DFT results

When Au2CaBaP2 [#164] is calculated with r2SCAN, the lowest optical phonon frequency at Γ (imaginary shown as negative) is 56.38 cm^-1.

We ran r2SCAN on AlGa3In2As6 [#156] and found that its lowest optical phonon frequency at Γ (imaginary shown as negative) is 33.83 cm^-1, its lattice thermal conductivity at 300 K, averaged over x, y and z is 18.50 W/m-K, its in-plane (⊥ c) lattice thermal conductivity at 300 K is 21.72 W/m-K and its κ_l,avg (300 K, no isotope scattering) is 18.66 W/m-K.

When Mg4CsP2As [#123] is calculated with PBEsol, the lowest optical phonon frequency at Γ (imaginary shown as negative) is 36.14 cm^-1.

When HfNbCSn [#186] is calculated with PBEsol, the lowest optical phonon frequency at Γ (imaginary shown as negative) is 61.21 cm^-1, the basal-plane resistivity due to electron-phonon scattering at 300 K is 20.29 μΩ-cm, the e-ph resistivity at 300 K (I ∥ c) is 61.78 μΩ-cm, the dimensionless electron–phonon coupling λ_el-ph is 0.555 and the conduction-electron mean free path at 300 K is 5.675 nm.